| Crystal | Case | Theory | Remark | Harmonic frequency [1/cm] |
|---|---|---|---|---|
| α-cristobalite SiO2(101) with 4.9 single silanols per nm² | band of the bend of OH bonded to Si (mixed with the Si-O stretch of OH bonded to Si; motion of the slab's own bonds; the lower in wavenumber of 2 such; one mode per cell) at the reacting site after the step O-H* + Hf(MeCp)2Me(OMe) → O-Hf(MeCp)Me(OMe)* + MeCpH, 1.6 nm² cell | DFT-PBEsol | such values missed their lab check in r2SCAN+rVV10; the product may have lower forms | 962 |